DFT results

| Compound | Space group | Method | Remark | Alloy formation enthalpy from the R3m parent compounds Bi<sub>2</sub>Sb<sub>2</sub>Se<sub>3</sub>Te<sub>3</sub> and Bi<sub>2</sub>Sb<sub>2</sub>Se<sub>3</sub>S<sub>3</sub> [meV atom⁻¹] |
|---|---|---|---|---|
| monoclinic Bi<sub>2</sub>Sb<sub>2</sub>Se<sub>3</sub>TeS<sub>2</sub> | Pm | DFT (PBE) | doubtful: it includes the strain energy of another functional's geometry | 3.688 |